{"compound": "zinc blende AlN co-doped with 6.25% Mg and 2.08% W on the cation sites", "system": "stress-free, Al₄₄Mg₃WN₄₈ SQS supercell, one configuration", "method": "r2SCAN+rVV10", "average QTAIM atomic charge of Al [e]": 2.49, "average QTAIM atomic charge of Mg [e]": 1.69, "average QTAIM atomic charge of W [e]": 2.48, "average QTAIM atomic charge of N [e]": -2.44}